First-principles data

Within r²SCAN, In<sub>3</sub>AsSe<sub>3</sub> [Cm, No. 8] is found to have an ε<sub>∞</sub> of 7.97.
Within r²SCAN, Ga<sub>4</sub>SbAs<sub>3</sub> [P-43m, No. 215] is found to have an ε<sub>∞</sub> of 12.97.